Computed values

monoclinic Be1 Cl3 Tl1 (C2/m) | r2SCAN+rVV10 | average net Bader charge per Tl atom: 0.79 e | average net Bader charge per Be atom: 1.72 e | average net Bader charge per Cl atom: -0.84 e